DFT results

CuSbAs2 [I-42d, tetragonal] / r2SCAN+rVV10 / crystal density: 5.83 g/cm³ / E_coh per atom: 3.20 eV per atom / electronic density of states at the Fermi level N(EF): 0.089 per eV per atom
Fe4Rh3Pd [Im-3m, cubic] / DFT-r2SCAN / crystal density: 9.79 g/cm³ / decomposition energy ΔEd (compound minus competing phases): 42 meV atom⁻¹ / E_coh per atom: 5.06 eV per atom / electronic density of states at the Fermi level N(EF): 0.85 per eV per atom
Fe5N [C2221] / DFT-r2SCAN / crystal density: 7.38 g/cm³ / decomposition energy ΔEd (compound minus competing phases): 71 meV atom⁻¹ / E_coh per atom: 4.69 eV per atom / electronic density of states at the Fermi level N(EF): 0.50 per eV per atom
Sc2SnO4 [Pnma, orthorhombic] / r2SCAN+rVV10 / crystal density: 5.10 g/cm³ / decomposition energy ΔEd (compound minus competing phases): 160 meV atom⁻¹ / E_coh per atom: 6.38 eV per atom
SrNbWTe5 [P-1, triclinic] / DFT-r2SCAN / crystal density: 6.91 g/cm³ / decomposition energy ΔEd (compound minus competing phases): 43 meV atom⁻¹ / E_coh per atom: 4.16 eV per atom / electronic density of states at the Fermi level N(EF): 0.38 per eV per atom
AlSi3N5 [Pm, monoclinic] / DFT-r2SCAN / crystal density: 3.20 g/cm³ / decomposition energy ΔEd (compound minus competing phases): 67 meV atom⁻¹ / E_coh per atom: 5.91 eV per atom
PtSnO [P-1, triclinic] / r2SCAN+rVV10 / crystal density: 12.20 g/cm³ / decomposition energy ΔEd (compound minus competing phases): 93 meV atom⁻¹ / E_coh per atom: 5.27 eV per atom / electronic density of states at the Fermi level N(EF): 0.15 per eV per atom
Yb2MnFeO6 [P21/c, monoclinic] / DFT-r2SCAN / crystal density: 8.47 g/cm³ / decomposition energy ΔEd (compound minus competing phases): -1 meV atom⁻¹ / E_coh per atom: 5.62 eV per atom